* tetragonal In2GeSe [I-42d], tin-on-indium substitution: hybrid DFT (HSE06) transition level above valence band (+1/0) 0.49 eV, transition level below conduction band (+1/0) 0.00 eV
* monoclinic MnNb2Se4 (manganese niobium selenide) [C2/m], (100) face, top layer half a layer of Mn, then Se: DFT (r2SCAN) work function 3.8 eV
* Ag2ZnSiS4 [Pc], Si vacancy, in the growth that favours it most: r2SCAN with HSE06 band edges (remark: further charges may be stable) formation energy with Fermi level at valence band top (charge -3) 8.61 eV, formation energy with Fermi level at valence band top (charge -4) 11.47 eV
* wurtzite zinc oxide, magnesium interstitial: r2SCAN with HSE06 band edges (remark: further charges may be stable) transition level above valence band (+2/+1) 2.40 eV, transition level below conduction band (+2/+1) 0.13 eV, transition level below conduction band (+1/0) 0.03 eV
* monoclinic hafnium oxide [P2_1/c], chromium interstitial: r2SCAN with HSE06 band edges transition level above valence band (-1/-2) 5.42 eV, transition level below conduction band (-1/-2) 0.27 eV
* monoclinic IGZO [P2/m], lithium-on-zinc substitution paired with a tin-on-gallium substitution, alloy in an ordered configuration: hybrid DFT (HSE06) (remark: shallow levels aren't counted) highest stable charge 2 e, lowest stable charge 0 e
* Ag2HgSiS4 [I-42m], (101) surface, ending in half a plane of Hg over S, from the bulk band edges: hybrid DFT (HSE06) ionization potential 6.0 eV
* hexagonal Cs3Nb2Br9 (cesium niobium bromide) [P6_3/mmc], (10-10) face, top layer Br, then half a layer of Cs and 4 Br: r2SCAN+rVV10 moment within spheres of topmost atoms (Nb) 0.60 μB